Calculated properties

VASP (PBEsol, Makov-Payne) gives O on a threefold site next to Nb and Mg in HfO2 at a relative chemical potential Δμ(O) of −4.5 eV a relaxation energy of the first electron of 0.695 eV, an optical depth of the first electron of 1.28 eV and a binding energy of 0.594 eV.

VASP (PBEsol, Makov-Payne) predicts that threefold vacancy beside Si and La in ZrO2 at Δμ(O) = −3 eV has a relaxation energy of the first electron of 0.936 eV, an optical depth of the first electron of 1.37 eV, a correlation energy U of -0.409 eV and a binding energy of 1.97 eV.

VASP (PBEsol, Makov-Payne) predicts that Y2O3 with 4-fold coordinated chlorine next to tin and gallium for Δμ(O) = −4 eV has a relaxation energy of the first electron of 1.08 eV, an optical depth of the first electron of 2.73 eV and a correlation energy U of -0.346 eV.